DFT results

formula, space group, system, functional, electron affinity [eV]
AgCuGa2Se4, I-4, "(101) surface, outermost layer Se, subsurface Ga, from the bulk band edges", r2SCAN, 4.79
La3Ga5HfO14, P321, "(10-10) surface, outermost layer Ga, subsurface O, from the bulk band edges", r2SCAN, 3.43